First-principles data

| formula | symmetry | expt. | method | result |
|---|---|---|---|---|
| CrFeS3 | #62 | - | r2SCAN+rVV10 | density 3.72 g/cm³; energy above competing phases 85 meV/atom; cohesive energy 4.32 eV/atom |
| RuSiTa | #62 | - | DFT (PBE) | density 11.57 g/cm³; cohesive energy 7.14 eV/atom; states at Fermi level 0.71 per eV per atom |
| B33 NiZr | #63 | cohesive energy 5.88 eV per atom (B33 (CrB type)) | r2SCAN meta-GGA | density 7.52 g/cm³; cohesive energy 5.63 eV/atom; states at Fermi level 0.49 per eV per atom |
| As8P8Te4 | #2 | - | r2SCAN meta-GGA | density 3.78 g/cm³; cohesive energy 2.93 eV/atom |
| Mn2N2Zr | #12 | - | r2SCAN+rVV10 | density 6.27 g/cm³; energy above competing phases 82 meV/atom; cohesive energy 5.55 eV/atom; states at Fermi level 0.26 per eV per atom |
| F2Hg3Te2 | #199 | - | r2SCAN meta-GGA | density 8.23 g/cm³; cohesive energy 1.91 eV/atom |
| YPt4Si2 | P42/mnm | - | DFT (PBE) | density 13.12 g/cm³; cohesive energy 6.01 eV/atom; states at Fermi level 0.49 per eV per atom |
| CsF6Pd2 | #74 | - | r2SCAN meta-GGA | density 4.85 g/cm³; energy above competing phases 21 meV/atom; cohesive energy 3.44 eV/atom |
| LiO4ScTi | #74 | - | r2SCAN meta-GGA | density 3.44 g/cm³; energy above competing phases 46 meV/atom; cohesive energy 6.37 eV/atom |
| BiSe6Y3 | #6 | - | r2SCAN+rVV10 | density 6.28 g/cm³; energy above competing phases 30 meV/atom; cohesive energy 4.90 eV/atom |
| B6Hf2Sc | #194 | - | r2SCAN meta-GGA | density 8.69 g/cm³; energy above competing phases -21 meV/atom; cohesive energy 7.02 eV/atom; states at Fermi level 0.15 per eV per atom |
| As2LiMn2Rb | #129 | - | r2SCAN+rVV10 | density 4.45 g/cm³; cohesive energy 3.25 eV/atom |